Compound & Case & Functional & Remark & Result \\
\hline
Ti(OMe)4 adsorbed on bare α-Al2O3(0001) & coverage 0.73 per nm², intact & r2SCAN+rVV10 & - & adsorption-induced deformation energy of the surface 1.55 eV; distortion energy of the adsorbate, E_dist,ads 3.45 eV; interaction energy of the strained adsorbate and surface in the distortion/interaction analysis -10.47 eV; non-local van der Waals contribution to the adsorption energy -0.71 eV \\
H₂SO₄-mediated Si–N bond cleavage in the Si(NH₂)₂(OH)-NHSiH₃ cluster model of SiN_x in water & 3 further explicit waters, etchant at 1 mol/L, its parts already together, associative path & ωB97M-V/SMD//B3LYP-D4 & this method missed its lab check; probably overstates the barrier, as another protonated group would leave first; ωB97M-V's Si-N barriers are far below those from measured etch rates & contribution of the gas-phase electronic energy to Δ‡G at T = 25 °C 107.7 kJ mol⁻¹; continuum solvation correction ΔΔG_solv to the free-energy barrier at 25 °C -77.9 kJ mol⁻¹; zero-point energy contribution to the Gibbs free energy of activation at 25 °C 3.8 kJ mol⁻¹; thermal enthalpy term ΔH‡_therm of the Gibbs energy of activation at 25 °C -3.4 kJ mol⁻¹; −TΔ‡S (25 °C) 8.0 kJ mol⁻¹ \\
[Hg(C₆H₅N₃)(OH)(H₂O)₂]+ (solvent: water) & distorted seesaw, singlet, ligand bound by 1 ring N, protonated at ring N; ligand, in any protonation state: benzotriazole & B3LYP-D4/C-PCM with no outer waters & - & O–H bond length for the most positively charged H 0.970 angstrom; vibrational ZPE 439.9 kJ mol⁻¹; Hg coordination number 4 \\
the gas-phase dissociation GaMe2(OiPr) → GaMe(OiPr) + CH3 & - & ωB97M-V//ωB97X-D3(BJ) & not checked against measurements & bond strength (BDE, 0 K) 3.21 eV \\